Computed values

compound, space group, system, theory, remark, result
Pt2ZrSe4, I41/a, -, r2SCAN+rVV10, -, modulus of rigidity 33 GPa; Young's modulus 91 GPa
TiGeO4, "Cmmm, #65", -, r2SCAN+rVV10, -, modulus of rigidity 133 GPa; Young's modulus 339 GPa
Zn2SiS2, "Imm2, #44", "temperature: 300, grain: 20", r2SCAN, -, c-axis lattice thermal conductivity at 300 K from the Boltzmann transport equation with r2SCAN 12.76 W/m-K
α-ZrNI, -, "temperature: 900, bands: hse06, carriers: electrons, doping: 18", "AMSET without the carriers' screening of phonons (r2SCAN's bands fitted to HSE06's, without spin-orbit coupling)", -, "n-type Seebeck coefficient S (n = 10¹⁸ cm⁻³, T = 900 K, AMSET) -553 μV/K; maximum n-type power factor at 900 K (AMSET) 4.3 μW/(cm K²); peak n-type thermoelectric power factor S²σ at 900 K along the most favorable axis, from AMSET 7.0 μW/(cm K²); thermoelectric power factor (PF) anisotropy ratio, best/worst axis, with electron doping optimised for the best axis (AMSET, T = 900 K) 1000; peak n-type ZT at 900 K with an assumed lattice thermal conductivity 0.33"
PdPtSe2, "R-3m, #166", -, HSE06, -, calculated band gap Eg 0.00 eV
Cs2AuH2I, P4/mmm, -, r2SCAN+rVV10, -, net magnetization 0.00 μB/atom
Li2Pd3, "P63/mmc, #194", -, r2SCAN, -, modulus of rigidity 39 GPa; Young's modulus 104 GPa
(NOF2)(BF4), "P1, #1", -, the Bethe-Salpeter equation for an X-ray absorption spectrum (on r2SCAN's bands), -, Bethe–Salpeter O 1s photoabsorption cross section at the lowest-energy peak 5.09 Mb
CaNi3O7, R-3, temperature: 300, r2SCAN+U, -, "largest eigenvalue of κ_lat (r2SCAN+U, phonon BTE, T = 300 K) 24.23 W/m-K; average lattice thermal conductivity of the isotopically pure crystal at 300 K (BTE, r2SCAN+U) 18.68 W/m-K; four-phonon contribution to the total scattering rate of heat-carrying phonons at 300 K (BTE, r2SCAN+U) 3.0 %; phonon mean free path at 50% cumulative lattice thermal conductivity at 300 K (BTE, r2SCAN+U) 78.6 nm; BTE-calculated LTC along the a axis at 300 K using r2SCAN+U 24.23 W/m-K; lattice contribution to the thermal conductivity along b at 300 K (Peierls–Boltzmann equation, r2SCAN with a Hubbard U correction) 24.23 W/m-K"
La2Rh3Ga9, "Cmcm, #63", -, r2SCAN, -, "current spin polarization (I_maj − I_min)/(I_maj + I_min) 0.00 %; min. plasma freq. over all directions 2.27 eV; largest plasma energy ħω_p along any direction 3.27 eV; resistivity–MFP product 25.5 10⁻¹⁶ Ω m²; resistivity × electron MFP, best axis 20.8 10⁻¹⁶ Ω m²; resistivity–mean free path product along the least favorable axis 40.4 10⁻¹⁶ Ω m²"
ScTeSe, "P-1, #2", "temperature: 600, bands: hse06, carriers: electrons, doping: 19", phonons at Γ and the response to a field (r2SCAN), -, DC dielectric constant specified in the AMSET settings 37.1; effective polar optical phonon energy ħω_po 28 meV
AgMn4O8, "Cm, #8", "temperature: 300, mass of: Ag, mass: 45.0", "Boltzmann equation in the hybrid HSE06, with Ag's mass set to 45", "without scattering by spins, k-mesh untested", "κph,b (300 K, HSE06 BTE, modified mass for one atomic species) 28.99 W/m-K; HSE06 phonon thermal conductivity in the c direction at 300 K from the Boltzmann transport equation with the mass of one atomic species changed 6.67 W/m-K"